{"compound": "dried amorphous SiO2 surface with strained, exposed Si and a free OH density of 1.4 nm⁻²", "system": "N atom (bonded to 2 C and Hf, and to Si of the surface; one of 2 alike) of intact adsorbed HfCp(NMe2)3, surface coverage 0.69 nm⁻²", "method": "r2SCAN ΔSCF on r2SCAN+rVV10 geometries", "remark": "not checked against measurements; one small patch, and a learned potential made the glass; the surface is metastable, as it has a lower form; partly dissociated, with a bond stretched by over 18%", "N 1s core-level shift (CLS) from the N site with 2 C and one Hf as bonded neighbors in gas-phase Hf(C5H5)(NMe2)3 [eV]": 1.94, "initial-state contribution to the N 1s core-level shift relative to N bonded to 2 C and Hf in gas-phase HfCp(NMe2)3 [eV]": 2.54, "N 1s final-state shift with respect to N bonded to 2 C and Hf in the free HfCp(NMe2)3 molecule [eV]": -0.60}